Calculated properties

When ordered Mg0.25Zn0.75O in P3m1 ((0001)-plane biaxial strain: -2%) is calculated with DFT (r2SCAN), the hole conductivity effective mass (directional harmonic mean) is 0.795 m0, the energy relative to the unstrained structure is 6.806 meV per atom and the average of the two in-plane principal stresses (tension taken as positive) is -4.629 GPa. When LiAl in P-6m2 is calculated with PET-MAD-S 1.6 (machine-learned potential), the ΔHf is -0.07 eV per atom. Measurements on LiAl (Fd-3m) find a formation enthalpy of -13 kcal/mol (298 K). When PbGe in F-43m is calculated with DFT-PBEsol, the N(E) within ~0.2 eV of EF is 0.170 states/eV per atom and the average band velocity magnitude at EF is 8.313 10⁵ m/s. We ran vdW-DF-cx on Fe2CuNi in R-3m (remark: doubtful: it includes the strain energy of another functional's geometry) and found that its ΔHf is 0.09 eV per atom. We ran DFT-PBE on HgPbSSe in R3m and found that its atomic volume is 25.9 Å^3/atom. We ran PBE0 on VAlO4 in I-4m2 and found that its theoretical bandgap energy is 2.35 eV. When SrRu2As2 in I4/mmm (-3% uniaxial strain along [100], other dimensions held) is calculated with SevenNet-0 (machine-learned potential) (remark: without LO-TO splitting), the highest Γ-point phonon frequency is 225 cm-1. We ran PET-MAD-S 1.6 (machine-learned potential) on Li5NCl2 in R-3m (under uniaxial strain of -0.75% in the [1-100] direction) and found that its energy relative to the unstrained structure is 0.198 meV per atom and its σ_uniaxial (tensile > 0) is -0.632 GPa.